According to r2SCAN+U, KNpF6 [P-31c] has a net magnetic moment of 0.25 μB per atom.
At the DFT-r2SCAN level, AuCuTi [I4mm, no. 107] shows a net magnetic moment of 0.00 μB per atom.
According to r2SCAN+U+rVV10, AuFeI4 [I-4, no. 82] has a net magnetic moment of 0.00 μB per atom.
At the r2SCAN+U level, SrV2(PO4)2·2H2O [C2/m, no. 12] shows a net magnetic moment of 0.00 μB per atom.
According to DFT-r2SCAN, Zr3Co2Au [P4/mmm] has a net magnetic moment of 0.00 μB per atom.
According to DFT-r2SCAN, Np2Ba2O7 [Imma, no. 74] has a net magnetic moment of 0.36 μB per atom.
According to DFT-r2SCAN, Sc2Zn [P63/mmc] has a net magnetic moment of 0.00 μB per atom.
At the DFT-r2SCAN level, HgCuNa2F6 [P2_1/c, no. 14] shows a net magnetic moment of 0.10 μB per atom.
According to DFT-r2SCAN, CrNa2H5 [Pnma, no. 62] has a net magnetic moment of 0.00 μB per atom.
At the r2SCAN+U level, CaMn16O32 [Pm] shows a net magnetic moment of 0.00 μB per atom.
According to r2SCAN+U, VAlGaF6 [P312, no. 149] has a net magnetic moment of 0.33 μB per atom.
According to DFT-r2SCAN, PtRh6Fe [P-6m2, no. 187] has a net magnetic moment of 0.00 μB per atom.